Calculated properties

According to DFT (PBEsol), TaN [P63/mmc] (on the lattice of MoN) has an elastic constant C33 of 1057 GPa and an elastic constant C44 of 353.0 GPa.
At the DFT (PBEsol) level, Cd2SeTe [#115] shows an elastic constant C33 of 56.30 GPa, an elastic constant C44 of 20.22 GPa, a Poisson's ratio (Hill average) of 0.358, a longitudinal speed of sound in a polycrystal of 3.382 km/s, a transverse speed of sound in a polycrystal of 1.589 km/s and an elastic Debye temperature of 169.3 K.
According to PBE+D3(BJ), HfSSe [#156] has an elastic constant C33 of 44.58 GPa and an elastic constant C44 of 12.90 GPa.
According to DFT (PBE), Hf2N2S [#194] has an elastic constant C33 of 264.2 GPa, an elastic constant C44 of 74.02 GPa, a Poisson's ratio (Hill average) of 0.315, a longitudinal speed of sound in a polycrystal of 5.268 km/s, a transverse speed of sound in a polycrystal of 2.739 km/s and an elastic Debye temperature of 374.9 K.